N6Y8Zr (space group R-3); phonons alone in r2SCAN, at 300 K; mean free path of electrons at 300 K in r2SCAN: 6.6 nm